Calculated properties

GW (G0W0@r2SCAN) gives HgAl2Te4 in I-4 a calculated energy band gap of 2.30 eV.